DFT results

* Lu5Ge3O in P63/mcm, neutral Ge vacancy, 36-atom cell, from the pure elements: MACE-MPA-0 (machine-learned potential) defect formation energy 3.03 eV
* Au1 Cu3 In2 Ir2 Sc8 in Pm: r2SCAN mean distance from Cu to its 14 nearest neighbours 3.082 Å, mean distance from Au to its 14 nearest neighbours 3.115 Å
* CaIrCoSi2 in I-4m2, (100) surface, 7.9 Å film: r2SCAN work function 4.19 eV
* Ca5TaN4F2 in Amm2, neutral Ca vacancy (5-fold site), 36-atom cell, from the pure elements: MS-PBEl (remark: doubtful: it includes the strain energy of another functional's geometry) defect formation energy -1.20 eV
* Ge1 Ni2 Pd2 Sn1 in P-1: BEEF-vdW density of states within about 0.4 eV of the Fermi level 0.284 states/eV per atom
* Ga2 O7 Si2 (010) surface in P21/c, 4.7 Å film: HSEsol calculated smallest direct gap 4.257 eV
* Mn1 O6 Pt2 in P-31m: r²SCAN+rVV10 net moment 0.33 μB per atom
* Pd3 V1 (0001) surface in P63/mmc, 8.8 Å film: r2SCAN mean distance to the nearest neighbour 2.639 Å, distance between the film's outermost nuclei 6.704 Å, shortest distance between two atoms 2.619 Å
* SrSnS2F in P4/nmm, (100) surface, 5.8 Å film: r2SCAN mean distance to the nearest neighbour 2.431 Å, distance between the film's outermost nuclei 4.491 Å, shortest distance between two atoms 2.324 Å
* La3FeAu in C2/m, (010) surface, 3.8 Å film: r²SCAN+rVV10 work function 2.37 eV
* C1 Hf4 N5 Zr2 in C2/m, O substituting for N (O(N)) (site 2 of 3), 1 in 15: PBEsol density of states within about 0.4 eV of the Fermi level 0.290 states/eV per atom
* Ga1 In3 La3 in P-1, neutral N in an interstitial position (N(i)), 28-atom cell: HSE06 density of states within about 0.4 eV of the Fermi level 0.600 states/eV per atom
* TiCoAl in I4mm, neutral Al vacancy, 27-atom cell: r2SCAN density of states within about 0.4 eV of the Fermi level 0.878 states/eV per atom
* Ag1 Ga2 Sc8 in C2/m: PBEsol calculated band gap 0.00 eV
* Sn2S3Te, sheet: HISS ionization potential 6.73 eV
* Ba1 Br1 H5 O3 in P4/nmm, N substituting for O (N(O)) (1-fold site), 1 in 12: PBEsol+D3 net spin moment of the cell 1 μB, largest spin moment on one atom 0.688 μB
* MgLaPt4Al2 in R-3m, Si substituting for Al, 1 in 8: r2SCAN substitution energy 0.72 eV
* bcc chromium: r2SCAN lattice constant a 2.828 Å, density 7.632 g/cm³, mean distance to the nearest neighbour 2.449 Å, shortest distance between two atoms 2.449 Å [measured: a = 2.88 Å (bcc, 298 K), density 7.19 g/cm³ (bcc, 293 K)]
* γ-tellurium dioxide, As substituting for O (As(O)) (next to 1 Te), 1 in 16: PBEsol+SOC net spin moment of the cell 0.998 μB, largest spin moment on one atom 0.370 μB, largest orbital moment on one atom, in size 0.016 μB
* Pt1 Ti2 in I4/mmm, Co substituting for Pt (Co(Pt)), 1 in 9: HSE06 substitution energy 2.24 eV
* ordered Mg0.25Zn0.75O (010) surface in Cmcm, 7.8 Å film: r²SCAN+rVV10 electron affinity 4.49 eV
* F5 Mn1 Sr1 in C2/c, Co substituting for Mn (Co(Mn)), 1 in 4: LDA (remark: not the ground state; doubtful: the moment doesn't fit the electron count, so bands are partly filled on this k-mesh) net spin moment of the cell 15.33 μB, largest spin moment on one atom 3.526 μB
* rocksaline MgMoN2, Pt substituting for Mg (Pt(Mg)), 1 in 8: r2SCAN lattice constant a 2.917 Å, lattice constant c 10.65 Å, mean distance from the doped site to its 6 nearest neighbours 2.216 Å, change in volume per atom 1.650 %
* Co3 Ge8 Ni1 in C2: r2SCAN density of states within about 0.4 eV of the Fermi level 0.322 states/eV per atom